[r²SCAN] K2BaSiO4 (I4/mcm): crystallographic density Dx = 3.83 g/cm3, formation energy with respect to competing phases = 52 meV per atom, cohesion energy = 5.09 eV/atom